Simulation summary

* amorphous SiO2 with 4.1 OH per nm², reaction O-H* + HfCl4 → O-HfCl3* + HCl at a full inhibitor layer of trimethoxy(propyl)silane (bound by Si(nPr)(OMe)3 + H* → SiC5H13O2* + CH4O; 2.8 per nm²), less one molecule per cell,, 1.45 nm² cell, gas at 10 Pa: transition-state theory on optB88-vdW//r2SCAN+rVV10 (remark: not checked against measurements; one patch of a glass that a learned potential made; the separated products may be too high; the slab has a lower form; with estimated vibrations) log10[k_des(product) (s⁻¹)] at 250 °C 12.9